{"compound": "Si(111):H (one H per top Si atom) after 7.8 nm⁻² of the H is displaced by F", "system": "removal of one surface atom as SiF2(g), 1.15 nm² cell", "method": "HSE06//r2SCAN+rVV10", "remark": "not checked against measurements; an upper bound", "minimum removal energy over the sites sampled, any ligands coming from the surface [eV]": 5.09}
{"compound": "restructured bare (001) surface of monoclinic HfO2 following uptake of 11.4 HF per nm²", "system": "removal of one surface atom as H2O(g), 1.05 nm² cell", "method": "r2SCAN+rVV10", "remark": "not checked against measurements; a rebuilt layer, which a real surface needn't reach; an upper bound", "minimum removal energy over the sites sampled, any ligands coming from the surface [eV]": 1.02}
{"compound": "copper (111) surface, bare before adsorption, with 27.3 × 10¹⁴ F atoms/cm² adsorbed", "system": "removal of one surface atom as CuF(g), 0.66 nm² cell", "method": "r2SCAN+rVV10", "remark": "not checked against measurements; a rebuilt layer, which a real surface needn't reach; an upper bound", "minimum removal energy over the sites sampled, any ligands coming from the surface [eV]": 3.75}
{"compound": "aluminum (111) surface, bare before adsorption, with 4.8 × 10¹⁴ Cl atoms/cm² adsorbed", "system": "removal of one surface atom as AlCl(g), 0.83 nm² cell", "method": "r2SCAN+rVV10", "remark": "not checked against measurements; a rebuilt layer, which a real surface needn't reach; an upper bound", "minimum removal energy over the sites sampled, any ligands coming from the surface [eV]": 2.65}